Calculated properties

formula; case; method; remark; solute-induced increase in specific grain boundary resistance [fΩ m²]; RA product [fΩ m²]; mean electron reflectance [%]; G/A (Landauer) [×10¹⁵ S/m²]
Mn in place of Ti at the (131) twin boundary in C54-phase TiSi₂; areal solute density 1.37 atoms/nm², lattice parameters ordered a < b < c; LDA + Landauer transport; "the same calculation in r2SCAN missed its lab check on pure metals' clean boundaries; what a magnetic solute adds depends strongly on the functional; the functionals differ on the solute's moment; may not be converged; its magnetic state is unsure"; 0.010; 1.95; 54.9; 0.2809
Si substituting for Al at the Σ5 (210)[001] symmetric tilt grain boundary in CsCl-type NiAl; 1.36 solute atoms per nm²; LAK + Landauer transport; "the same calculation in r2SCAN missed its lab check on pure metals' clean boundaries; may not be converged"; 0.035; 0.887; 47.4; 0.5341
fluorite CoSi₂ Σ3 (112)[11̄0] symmetric tilt grain boundary with Ti replacing Si; GB solute coverage = 2.89 atoms nm⁻²; r2SCAN + Landauer transport; "this method missed its lab check on pure metals' clean boundaries; may not be converged"; -0.030; 1.68; 57.7; 0.3435
C at the symmetric Σ9 (114)[11̄0] tilt GB in Rh (fcc); interstitial segregant, 0.82 atoms/nm² of boundary; LAK + Landauer transport; "the same calculation in r2SCAN missed its lab check on pure metals' clean boundaries; may not be converged"; 0.025; 0.424; 50.4; 1.187